Q: What does ωB97X-D3(BJ) give for gaseous CF3COOH⁺ (doublet, cation of: trifluoroacetic acid)?
A: The length of the shortest C-F bond is 1.282 Å, the maximum C–F bond length is 1.291 Å, the carbon–carbon distance is 1.845 Å, the length of the shortest C-O bond is 1.177 Å, the maximum C–O bond length is 1.274 Å and the oxygen–hydrogen bond length is 0.981 Å.

Q: What does ωB97X-D3(BJ) give for gaseous c-C5F10⁻ (doublet, anion of: decafluorocyclopentane)?
A: The length of the shortest C-F bond is 1.386 Å, the maximum C–F bond length is 1.396 Å and the distance between bonded carbon atoms is 1.517 Å.

Task: estimate the ωB97X-D3(BJ) result for gaseous CF3OCHF2 (name: difluoromethyl trifluoromethyl ether).
Answer: length of the shortest C-F bond 1.321 Å, maximum C–F bond length 1.338 Å, carbon–hydrogen bond length 1.093 Å, length of the shortest C-O bond 1.360 Å and maximum C–O bond length 1.393 Å

Q: What does ωB97X-D3(BJ) give for gaseous C6F6⁺ (doublet, cation of: hexafluorobenzene)?
A: The length of the shortest C-F bond is 1.284 Å, the maximum C–F bond length is 1.302 Å, the shortest distance between two bonded carbon atoms is 1.365 Å and the longest C–C bond distance is 1.429 Å.

Q: What does ωB97X-D3(BJ) give for gaseous C6F12O⁺ (doublet, cation of: perfluoro(2-methyl-3-pentanone))?
A: The length of the shortest C-F bond is 1.306 Å, the maximum C–F bond length is 1.337 Å, the shortest distance between two bonded carbon atoms is 1.579 Å, the longest C–C bond distance is 1.729 Å and the carbon–oxygen bond length is 1.164 Å.

Task: estimate the ωB97X-D3(BJ) result for gaseous i-C3F7⁺ (singlet, cation of: heptafluoroisopropyl radical).
Answer: length of the shortest C-F bond 1.233 Å, maximum C–F bond length 1.325 Å and distance between bonded carbon atoms 1.571 Å

Q: What does ωB97X-D3(BJ) give for gaseous (CF3CO)2O⁺ (doublet, cation of: trifluoroacetic anhydride)?
A: The length of the shortest C-F bond is 1.311 Å, the maximum C–F bond length is 1.322 Å, the distance between bonded carbon atoms is 1.585 Å, the length of the shortest C-O bond is 1.206 Å and the maximum C–O bond length is 1.354 Å.

Q: What does ωB97X-D3(BJ) give for gaseous CHF2CF2CHF2⁺ (doublet, cation of: 1,1,2,2,3,3-hexafluoropropane)?
A: The length of the shortest C-F bond is 1.278 Å, the maximum C–F bond length is 1.339 Å, the carbon–hydrogen bond length is 1.100 Å, the shortest distance between two bonded carbon atoms is 1.561 Å and the longest C–C bond distance is 2.043 Å.

Task: estimate the ωB97X-D3(BJ) result for gaseous c-C4H3F5⁺ (doublet, cation of: 1,1,2,2,3-pentafluorocyclobutane).
Answer: length of the shortest C-F bond 1.283 Å, maximum C–F bond length 1.352 Å, shortest distance between two bonded carbon atoms 1.506 Å and carbon–hydrogen bond length 1.093 Å

Q: What does ωB97X-D3(BJ) give for gaseous C5F10O⁺ (doublet, cation of: perfluoro(3-methyl-2-butanone))?
A: The length of the shortest C-F bond is 1.299 Å, the maximum C–F bond length is 1.336 Å, the shortest distance between two bonded carbon atoms is 1.579 Å, the longest C–C bond distance is 1.767 Å and the carbon–oxygen bond length is 1.163 Å.

Q: What does ωB97X-D3(BJ) give for gaseous 1-C4F8⁻ (doublet, anion of: octafluoro-1-butene)?
A: The length of the shortest C-F bond is 1.339 Å, the maximum C–F bond length is 1.424 Å, the shortest distance between two bonded carbon atoms is 1.432 Å and the longest C–C bond distance is 1.557 Å.

Task: estimate the ωB97X-D3(BJ) result for gaseous (CF3)2CO (name: hexafluoroacetone).
Answer: length of the shortest C-F bond 1.325 Å, maximum C–F bond length 1.337 Å, distance between bonded carbon atoms 1.555 Å and carbon–oxygen bond length 1.188 Å

Task: estimate the ωB97X-D3(BJ) result for gaseous CHF=CF⁻ (singlet, anion of: 1,2-difluorovinyl radical).
Answer: length of the shortest C-F bond 1.409 Å, maximum C–F bond length 1.428 Å, carbon–carbon distance 1.339 Å and carbon–hydrogen bond length 1.084 Å

Task: estimate the ωB97X-D3(BJ) result for gaseous Htfac⁻ (doublet, anion of: trifluoroacetylacetone (enol)).
Answer: length of the shortest C-F bond 1.359 Å, maximum C–F bond length 1.376 Å, shortest distance between two bonded carbon atoms 1.403 Å, longest C–C bond distance 1.518 Å, length of the shortest C-O bond 1.297 Å and maximum C–O bond length 1.367 Å

Task: estimate the ωB97X-D3(BJ) result for gaseous 2-C4F8⁻ (doublet, anion of: (E)-octafluoro-2-butene) (remark: the ion is twisted about the double bond).
Answer: length of the shortest C-F bond 1.348 Å, maximum C–F bond length 1.421 Å, shortest distance between two bonded carbon atoms 1.376 Å and longest C–C bond distance 1.468 Å